Simulation summary

inverse Heusler Fe2CoGe
functional: r²SCAN
D(E) averaged from about 0.4 eV below to about 0.4 eV above EF: 0.615 states/eV per atom
spin polarisation near the Fermi level: -37.17 %
maximum local spin moment: 2.856 μB

cubic barium tin oxide, Ce on the Ba site (CeBa), 1 in 8
functional: HSE
remark: doubtful
calculated largest energy gap near the Fermi level: 1.547 eV
M_tot per cell: 1.75 μB
maximum local spin moment: 0.979 μB
experimental value: undoped BaSnO3 (cubic perovskite, Pm-3m): band gap = 3.0 eV (indirect, approximate)

Hf2NiGeSi in C2/m
functional: BEEF-vdW
remark: doubtful: it includes the strain energy of another functional's geometry
formation enthalpy: -0.75 eV/atom

InGaSeTe in P63mc, Pb on the In site (PbIn), 1 in 8
functional: DD-PBE0
remark: doubtful
calculated energy gap between occupied and unoccupied states: 0.000 eV
M_tot per cell: 0.500 μB
maximum local spin moment: 0.084 μB

CaLa2Cu4Si4 in Immm, neutral La monovacancy (VLa), 33-atom cell, from the pure elements
functional: MS-B86bl
remark: doubtful: it includes the strain energy of another functional's geometry
formation energy: 4.67 eV

Cs2AuCuTeSe in P1
functional: HSE
unit-cell parameter a: 5.526 Å
unit-cell parameter b: 5.664 Å
c: 8.605 Å
ρ_calc: 4.786 g cm⁻³
nearest-neighbor distance averaged over all atoms: 2.832 Å

MnPd4Cu4(100) in I4/mmm, 7.9 Å film
functional: DFT-LDA
remark: doubtful: it includes the strain energy of another functional's geometry
specific surface energy: 2.48 J/m²

Sr3HfFe2O9 in P-3m1
functional: PBEsol+DMFT
maximum long-time d-shell magnetic moment in the paramagnetic phase: 3.802 μB
largest instantaneous d-electron local moment: 3.958 μB

SrAl4O7 in C2/c, Ni substituting for Al (site 1 of 2), 1 in 8
functional: HSE
substitutional energy: 5.87 eV

GaAl4B3N8 in Cm, neutral native N interstitial (N_i), 48-atom cell, from the pure elements
functional: DFT-LDA
remark: doubtful: it includes the strain energy of another functional's geometry
formation energy: 1.26 eV

ZrCoGe in Pnma, (100) surface, 13.0 Å film
functional: r²SCAN
WF: 4.70 eV

Mg4Ag3 in I4/mmm
functional: HSE
D(E) averaged from about 0.2 eV below to about 0.2 eV above EF: 0.242 states/eV per atom

NbMoPt14 in P4/mmm, neutral Pt monovacancy (VPt) (site 1 of 5), 32-atom cell
functional: HSE12s
D(E) averaged from about 0.4 eV below to about 0.4 eV above EF: 0.681 states/eV per atom

LaY2Sc2, thin film exposing the (101) face, about 12 Å thick (on the ordered crystal's own axes), with Hf for the outermost Sc
functional: HSE
D(E) averaged from about 0.2 eV below to about 0.2 eV above EF: 0.968 states/eV per atom

FeCo2InN in P2/m
functional: HSE12
maximum local spin moment: 2.597 μB

TiCu3Al2 in P63/mmc, neutral Ti monovacancy (VTi), 48-atom cell
functional: PBEsol+DMFT
maximum long-time d-shell magnetic moment in the paramagnetic phase: 0.313 μB
largest instantaneous d-electron local moment: 1.701 μB

Ag2CuSn2 in Fmmm
functional: r2SCAN+D3(BJ)
calculated band gap: 0.00 eV

β-silylpotassium
functional: r²SCAN
calculated largest energy gap near the Fermi level: 2.694 eV
calculated energy gap between occupied and unoccupied states: 2.694 eV

PtSSe in P-3m1, Ga on the Pt site (GaPt), 1 in 8
functional: DFT-LDA
remark: doubtful: it includes the strain energy of another functional's geometry
substitutional energy: -0.43 eV

Ba2Sr3Ga5Sn in P-6m2, In on the Sn site (InSn), 1 in 4
functional: r²SCAN
remark: doubtful
D(E) averaged from about 0.4 eV below to about 0.4 eV above EF: 0.354 states/eV per atom

Y3NiIn3Si2 in P31m, neutral Ni on the In site (NiIn), 27-atom cell
functional: HSE
D(E) averaged from about 0.4 eV below to about 0.4 eV above EF: 0.354 states/eV per atom

trigonal lutetium trihydride, neutral H monovacancy (VH) (next to 9 H and 3 Lu), 24-atom cell, H-rich
functional: HSE
remark: doubtful: it includes the strain energy of another functional's geometry
formation energy: 1.04 eV

TaW3Se5Te3 in P3m1, neutral Te monovacancy (VTe) (site 1 of 3), 48-atom cell
functional: rVV10
remark: doubtful: the cells may differ in a second way, such as a distortion that only some of them made, so their differences needn't come from the stated change
D(E) averaged from about 0.4 eV below to about 0.4 eV above EF: 0.332 states/eV per atom

Zr4CuGa in I422, neutral Zr on the Ga site (ZrGa), 24-atom cell, from the pure elements
functional: HSE
remark: doubtful: it includes the strain energy of another functional's geometry
formation energy: 2.50 eV

Mg2FeGa3 in Cmcm
functional: GGA-PBEsol
D(E) averaged from about 0.4 eV below to about 0.4 eV above EF: 0.435 states/eV per atom
spin polarisation near the Fermi level: -14.48 %
G_Hill: 50.31 GPa
Hill Young's modulus EH: 125.8 GPa
maximum local spin moment: 1.450 μB
Poisson's ratio from the Hill-averaged bulk and shear moduli: 0.250

La6Co2N(110) in C2/m, 7.5 Å film
functional: GGA-PBEsol
calculated band gap: 0.00 eV

SrZnO2 in Pna21, (010) surface, 10.8 Å film
functional: HISS
ionization potential (IP): 5.44 eV

Nb6Mo5Ge in C2/m, neutral Ge on the Mo site (GeMo) (site 2 of 3), 24-atom cell
functional: r2SCAN+SOC
D(E) averaged from about 0.4 eV below to about 0.4 eV above EF: 0.558 states/eV per atom

baddeleyite titania, Te on the Ti site (TeTi), 1 in 16
functional: r²SCAN
remark: doubtful: two programs disagree under PBEsol
substitutional energy: 8.11 eV

Hg6SSe5 in Cm, neutral Se interstitial, 24-atom cell
functional: HSEsol
calculated largest energy gap near the Fermi level: 0.291 eV
calculated energy gap between occupied and unoccupied states: 0.291 eV

Mg5PdAl in P4/mmm, neutral Pd on the Al site (PdAl), 56-atom cell
functional: DFT-LDA
D(E) averaged from about 0.4 eV below to about 0.4 eV above EF: 0.368 states/eV per atom

dicobalt boride in I4/mcm, Sn on the Co site (SnCo), 1 in 16
functional: GGA-PBEsol
D(E) averaged from about 0.4 eV below to about 0.4 eV above EF: 0.969 states/eV per atom
spin polarisation near the Fermi level: -42.26 %
M_tot per cell: 11.9 μB
maximum local spin moment: 1.260 μB